Calculated properties

monoclinic BaZrWN$_{4}$ [P2$_{1}$/m, no. 11]
functional: PBEsol
lowest optical phonon at the zone centre (negative if imaginary): -101.1 cm⁻¹

MgRuGa [Amm2]
functional: PBEsol
lowest optical phonon at the zone centre (negative if imaginary): 82.58 cm⁻¹